Formula; Symmetry; System; Functional; Result
Rb2Pd3S4; Fmmm; -; r2SCAN; "rms displacement along one axis at 298 K (Rb) 0.178 Å; rms displacement along one axis at 298 K (Pd) 0.130 Å; rms displacement along one axis at 298 K (S) 0.141 Å"
Rb2WBr6; C2/m, No. 12; -; r2SCAN+U+rVV10; "mean phonon frequency (Rb) 55 cm-1; mean phonon frequency (W) 130 cm-1; mean phonon frequency (Br) 105 cm-1"
alpha-germanium nitride; -; -; r2SCAN; "largest shear thickness coupling k2 0.1 %; largest clamped film e31f 0.10 C/m²; largest harvesting figure 0.1 GPa"
Ti3N; R-3c, No. 167; -; r2SCAN; "plasma energy 2.8 eV; root mean square Fermi speed 0.23 ×10⁶ m/s; states of both spins at Fermi level 0.76 per eV per atom; electron phonon coupling lambda 0.56; transport electron phonon coupling 0.59; phonon energy below which half of the transport coupling lies 26 meV"
MgZnGeO4; P4122; at 300 K; r2SCAN; "frequency below which heat is carried in 100 nm grains (50%) 97 cm-1; frequency below which heat is carried in 100 nm grains (90%) 233 cm-1"
gamma-manganese selenide; -; -; r2SCAN; net moment 0.0 μB per atom
GaAlTe2; P-6m2, No. 187; -; r2SCAN; "powder d 28.4 pm/V; largest d with pump and harmonic polarised alike 41.2 pm/V; Miller ratio 0.091 pm/V"
Ni3(PO4)2·8H2O; C2/m; -; r2SCAN+U+rVV10; "vibrational free energy (50 K) 185 meV/atom; vibrational free energy (100 K) 184 meV/atom; vibrational free energy (200 K) 180 meV/atom; vibrational free energy (298 K) 170 meV/atom; vibrational free energy (600 K) 118 meV/atom; vibrational free energy (1000 K) 7 meV/atom"